1. the reaction HI* → H* + I* on Rh(111) precovered with 6.0 I per nm², 1.01 nm² cell: harmonic transition-state theory on optB88-vdW//rev-vdW-DF2 (remark: the same calculation in rev-vdW-DF2 missed its lab check on clean surfaces' barriers; the saddle is mainly another motion than the bond's breaking) log10 of the forward rate constant in s⁻¹ (200 °C) 11.2, log10 of the forward rate constant in s⁻¹ (300 °C) 11.6, log10 of the forward rate constant in s⁻¹ (400 °C) 11.8, log10 of the backward rate constant in s⁻¹ (300 °C, per site at unit coverages) 4.1
2. reaction Mo(HN(CH3)2)(N(CH3)2)3(NH)* → Mo(N(CH3)2)3(NH)* + HN(CH3)2* on Mo/N-terminated β-Mo2N(001): harmonic transition-state theory on rev-vdW-DF2 (remark: this method missed its lab check on barriers; the barrier may be too low, as DFT didn't follow the whole path; a much lower path may exist; the saddle is mainly another motion than the bond's breaking) log10 of the forward rate constant in s⁻¹ (200 °C) -2.9, log10 of the forward rate constant in s⁻¹ (300 °C) 0.4, log10 of the forward rate constant in s⁻¹ (400 °C) 2.7, log10 of the backward rate constant in s⁻¹ (300 °C, per site at unit coverages) -10.6
3. CHC* → C2* + H* on Cu(111): harmonic transition-state theory on rev-vdW-DF2 (remark: this method missed its lab check on barriers) log10 of the forward rate constant in s⁻¹ (200 °C) -1.1, log10 of the forward rate constant in s⁻¹ (300 °C) 1.4, log10 of the forward rate constant in s⁻¹ (400 °C) 3.1, log10 of the backward rate constant in s⁻¹ (300 °C, per site at unit coverages) 5.9
4. CH3CH2CHC* → CH3CHCHC* + H* on Mo(110): harmonic transition-state theory on optB88-vdW//rev-vdW-DF2 (remark: the same calculation in rev-vdW-DF2 missed its lab check on barriers) log10 of the forward rate constant in s⁻¹ (200 °C) 10.1, log10 of the forward rate constant in s⁻¹ (300 °C) 10.6, log10 of the forward rate constant in s⁻¹ (400 °C) 11.0, log10 of the backward rate constant in s⁻¹ (300 °C, per site at unit coverages) 6.1
5. Al–I bond cleavage in Al(acac)I* giving Al(acac)* + I* on NiAl(110) with Al/Ni termination, acac: acetylacetonate: harmonic transition-state theory on optB88-vdW//rev-vdW-DF2 (remark: the same calculation in rev-vdW-DF2 missed its lab check on barriers; the saddle has no imaginary mode on a rigid slab; an earlier saddle may be higher) log10 of the forward rate constant in s⁻¹ (200 °C) 9.2, log10 of the forward rate constant in s⁻¹ (300 °C) 9.8, log10 of the forward rate constant in s⁻¹ (400 °C) 10.2, log10 of the backward rate constant in s⁻¹ (300 °C, per site at unit coverages) 11.5
6. the reaction Ir(EtCp)* → Ir(cyclo[C(CHCH3)CHCHCHCH])* + H* on Ir(211): harmonic transition-state theory on rev-vdW-DF2 (remark: this method missed its lab check on barriers) log10 of the forward rate constant in s⁻¹ (200 °C) 8.2, log10 of the forward rate constant in s⁻¹ (300 °C) 9.0, log10 of the forward rate constant in s⁻¹ (400 °C) 9.6, log10 of the backward rate constant in s⁻¹ (300 °C, per site at unit coverages) 0.6
7. reaction cyclo[C(CHC)CHCHCHCH]* → CHCHCHC(CH)CHC* on Ru(0001) precovered with 3.9 O per nm², lateral cell area: 1.02 nm²: harmonic transition-state theory on r²SCAN+rVV10//rev-vdW-DF2 (remark: the same calculation in rev-vdW-DF2 missed its lab check on clean surfaces' barriers; the layer rearranges into a higher form than its reference, and a lower one may exist) log10 of the forward rate constant in s⁻¹ (200 °C) 1.0, log10 of the forward rate constant in s⁻¹ (300 °C) 3.0, log10 of the forward rate constant in s⁻¹ (400 °C) 4.5, log10 of the backward rate constant in s⁻¹ (300 °C) 8.5
8. the reaction Ta(NH3)Br* → Ta(NH3)* + Br* on N-terminated ε-TaN(10-11): harmonic transition-state theory on r²SCAN+rVV10//rev-vdW-DF2 (remark: the same calculation in rev-vdW-DF2 missed its lab check on barriers) log10 of the forward rate constant in s⁻¹ (200 °C) 9.7, log10 of the forward rate constant in s⁻¹ (300 °C) 10.3, log10 of the forward rate constant in s⁻¹ (400 °C) 10.7, log10 of the backward rate constant in s⁻¹ (300 °C, per site at unit coverages) 10.6
9. reaction Si2H6* → 2 SiH3* on Si-terminated NiSi2(111) precovered with 3.3 acac per nm², 1.54 nm² cell, acac: acetylacetonate: harmonic transition-state theory on optB88-vdW//rev-vdW-DF2 (remark: the same calculation in rev-vdW-DF2 missed its lab check on clean surfaces' barriers) log10 of the forward rate constant in s⁻¹ (200 °C) -4.0, log10 of the forward rate constant in s⁻¹ (300 °C) -1.5, log10 of the forward rate constant in s⁻¹ (400 °C) 0.3, log10 of the backward rate constant in s⁻¹ (300 °C, per site at unit coverages) -4.7, log10 of the reaction probability per collision from the gas (300 °C, if the layer doesn't block it) -12.7
10. the reaction Ti(N(CH3)2)3(Cp)* → Ti(cyclo[CCHCHCHCH])(N(CH3)2)3* + H* on Si-terminated C54-TiSi2(111): harmonic transition-state theory on optB88-vdW//rev-vdW-DF2 (remark: the same calculation in rev-vdW-DF2 missed its lab check on barriers; the surface itself rearranges; no saddle, as the path falls straight to the products) log10 of the forward rate constant in s⁻¹ (200 °C) 1.3, log10 of the forward rate constant in s⁻¹ (300 °C) 3.2, log10 of the forward rate constant in s⁻¹ (400 °C) 4.5, log10 of the backward rate constant in s⁻¹ (300 °C, per site at unit coverages) 3.5, log10 of the reaction probability per collision from the gas (300 °C) -5.9